First-principles data

| Formula | Space group | System | Theory | Result |
|---|---|---|---|---|
| Mg₂Ge₃O₈ | P4₃32, #212 | - | r2SCAN+rVV10 | ΔEf -2.2 eV atom⁻¹ |
| Cu₃Y₃Sb₄ | I4̄3d, #220 | - | TASK | computed Eg^dir − Eg (TASK) 0.02 eV |
| Al₆Ga₂Fe | P1̄, #2 | wavelength: 555, thickness: 10 | DFT-r2SCAN | CIE 1976 colour parameter b* 0.0; C* (CIE L*C*h) 1; solar absorption efficiency of a flat surface 27 %; T_vis (daylight, 10 nm thick film) 8.5 %; spectral bandwidth of optical hyperbolicity 0.00 eV; polarization-dependent reflectance difference (555 nm) 6 points |
| chalcopyrite AlGaAs₂ | - | - | r2SCAN, of the electrons alone, at long wavelengths | optical anisotropy Δn 0.001; refr. index 3.096 |
| La2WO6 | Pmn21 | - | Boltzmann equation in r2SCAN | coherence fraction κC/(κP + κC) at 300 K from r2SCAN BTE calculations 34.56 %; mean relative phonon linewidth at 300 K (r2SCAN) 3.7 % |
| AlInBeTe₄ | I4̄, #82 | - | DFT-r2SCAN | ρ 5.08 g/cm³; signed distance to the hull of all other phases (positive above) -1 meV atom⁻¹; E_coh per atom 3.19 eV atom⁻¹ |
| Nb₂Sr₃O₇ | Cmcm, #63 | temperature: 300, grain: 20 | DFT-r2SCAN | Γ_4ph/Γ_total of heat-carrying phonons at 300 K (r2SCAN, BTE) 16.4 %; phonon mean-free-path at a normalised accumulated thermal conductivity of 0.5 at 300 K (Peierls–Boltzmann equation, r²SCAN) 2.1 nm |
| SnCd₆O₈ | Fm3̄m, #225 | - | DFT-r2SCAN | ρ 7.44 g/cm³; signed distance to the hull of all other phases (positive above) 15 meV atom⁻¹; E_coh per atom 3.52 eV atom⁻¹ |
| TiBiO₄ | P1̄, #2 | - | Boltzmann equation in r2SCAN | coherence fraction κC/(κP + κC) at 300 K from r2SCAN BTE calculations 19.37 %; κph anisotropy ratio (max/min, 300 K, r2SCAN-BTE) 1.24; lowest directional κL at 300 K (r2SCAN) 2.66 W/(m·K); average phonon broadening relative to mode frequency at 300 K from the BTE with the r2SCAN functional 2.82 %; direction-averaged lattice contribution to the thermal conductivity at 300 K from Boltzmann transport theory at the r2SCAN level 2.97 W/(m·K) |
| GaMg₂CuSe₄ | I4̄, #82 | temperature: 600, bands: hse06, carriers: electrons, doping: 19 | AMSET without the carriers' screening of phonons (r2SCAN's bands fitted to HSE06's, with spin-orbit coupling) | μn at 600 K from AMSET 116 cm²/Vs; μe (AMSET, 600 K, second-best axis) 113 cm²/Vs; fraction of electron scattering due to polar phonons in the pure crystal at 600 K 96 %; polar optical phonon scattering rate of electrons in the pure crystal at 600 K 73.6 per ps; electron drift mobility μ computed using AMSET at a carrier density of 10¹⁹ cm⁻³ and 600 K 82 cm²/Vs; electrical conductivity σ calculated with AMSET for 10¹⁹ cm⁻³ electron doping at 600 K 131 S/cm |
| ZnCu₂GeTe₂S₂ | C2, #5 | - | r2SCAN+rVV10 | volume 22 Å3/atom |
| MnVO4 | Imma | temperature: 300 | DFT-HSE06 | proportion of heat-carrying phonon scattering due to 4-phonon interactions at 300 K (Peierls-Boltzmann equation, HSE06 hybrid functional) 21.0 %; phonon mean free path at 50% cumulative lattice thermal conductivity at 300 K (BTE, HSE06) 17.4 nm |